HfAs2O7 [No. 5] | DFT (r2SCAN) | formation energy -2.07 eV per atom
aluminum niobium oxide AlNbO3 [No. 189], (10-12) facet | DFT (r2SCAN) | ionization potential 3.99 eV
cesium barium palladium selenide Cs5BaPd9Se12 [No. 8] | DFT (r2SCAN) | volume 29.2 Å³ per atom
strontium copper germanide Sr3Cu2Ge3 [No. 63], (130) facet | DFT (r2SCAN) | work function 3.17 eV
Mg2BePCl3 [P-3m1], interstitial H | the study of a defect (r2SCAN+rVV10, against HSE06's band edges) | defect's formation energy in mid-gap, under the growth that favours it 2.15 eV
lead cadmium selenide Pb4CdSe5 [No. 166] | r2SCAN+rVV10 | density 8.04 g/cm³ | cohesive energy 3.39 eV/atom
LaAg3Sb2S6 [No. 146] | r2SCAN+rVV10 | formation energy -0.62 eV per atom
titanium oxide Ti13O15 [No. 223] | r2SCAN, with faces that a learned potential relaxed and DFT didn't | formation energy of a 5 nm particle, from slabs that a learned potential relaxed and DFT didn't -2.715 eV per atom
lithium magnesium gallium oxide LiMgGaO3 [No. 36], (010) facet, atoms: as cut | band alignment in G0W0 (on r2SCAN's bands) | ionisation energy by G0W0 7.50 eV | electron affinity by G0W0 1.75 eV
Ba2YFeO5 [P21/c] | r2SCAN+U | formation energy -2.95 eV per atom
zirconium sulfide Zr9S2 [No. 141] | DFT (r2SCAN) | bulk modulus 112 GPa
GeTa2O6 [C2/c] | r2SCAN+rVV10 | density 7.87 g/cm³ | energy above competing phases 25 meV/atom | cohesive energy 6.93 eV/atom
nickel platinum oxide Ni6PtO8 [No. 225] | r2SCAN+U | volume 9.9 Å³ per atom
Mn-Co-Al compound MnCo4Al5 [No. 123] | DFT (r2SCAN) | volume 11.8 Å³ per atom
LiCuCdGeS4 [No. 82] | DFT (r2SCAN) | shear modulus 23 GPa | Young's modulus 61 GPa
V-Fe-Ni-Cu compound V8FeNi7Cu8 [No. 6] | DFT (r2SCAN) | density 8.24 g/cm³ | energy above competing phases 62 meV/atom | cohesive energy 4.47 eV/atom | states at Fermi level 0.69 per eV per atom
tantalum cobalt boride TaCoB2 [No. 62] | DFT (r2SCAN) | volume 9.4 Å³ per atom
rubidium tantalum tungsten sulfide RbTaW6S14 [No. 174] | r2SCAN+rVV10 | shear modulus 22 GPa | Young's modulus 56 GPa
Ba4GeO [No. 107] | DFT (r2SCAN) | formation energy -1.18 eV per atom
PbTiSnO6 [Pca21] | G₀W₀@r2SCAN | computed band gap by G0W0 2.56 eV
niobium silicide Nb5Si4 [No. 62] | DFT (r2SCAN) | volume 15.8 Å³ per atom
YNb3O6 [P63/mcm] | DFT (r2SCAN) | bulk modulus 172 GPa
Cs4Cu3AuSi4S12 [C2] | r2SCAN+rVV10 | net magnetic moment 0.00 μB per atom
Ni-Hg-Ga compound Ni3Hg2Ga2 [No. 139] | DFT (r2SCAN) | volume 14.4 Å³ per atom
Na2WO4 [Fd-3m] | DFT (r2SCAN) | electron self-trapping energy 1.07 eV | depth of the self-trapped electron's level 2.39 eV | depth of the level of an electron self-trapped on W 2.39 eV
CoNi3Si6P2 [No. 166], interstitial hydrogen | DFT (r2SCAN) (remark: in a cell of 12 atoms) | binding energy of one added H atom -1.03 eV | volume that one added H atom takes up 11.2 Å³
MgGa2SiN4 [No. 31] | DFT (r2SCAN) | shear modulus 113 GPa | Young's modulus 283 GPa
calcium ruthenium oxide CaRu2O6 [No. 162] | DFT (r2SCAN) | largest atomic moment 1.43 μB | magnetisation 0.00 T | lead of parallel spins over the best other order -159 meV per magnetic atom
EuMg3(BF4)8 [No. 12] | r2SCAN+rVV10 (remark: the magnetic order is undecided) | net magnetic moment 0.16 μB per atom
ordered InAs0.5P0.5 [No. 122] | r2SCAN+rVV10 | shear modulus 31 GPa | Young's modulus 81 GPa
CsSc9Ir8Pt4Al5Te2 [No. 47] | DFT (r2SCAN) | density 9.85 g/cm³ | energy above competing phases 46 meV/atom | cohesive energy 5.96 eV/atom | states at Fermi level 0.19 per eV per atom
LaRuPtSi2 [P4/nmm], (112) surface | DFT (r2SCAN) | surface energy 1.63 J/m²